First-principles data

Experiment gives Mn (α, I-43m) a work function of 3.83 eV. Within GGA-PBEsol, a (0 0 1) slab of Mn (#225) (13.8 Å film) (remark: doubtful) is found to have an E_vac − EF of 4.80 eV. The (100) surface of GeSi2C2Sn (I-4m2) (5.3 Å film) was studied in GGA-PBE, where its E_vac − EF equals 4.91 eV.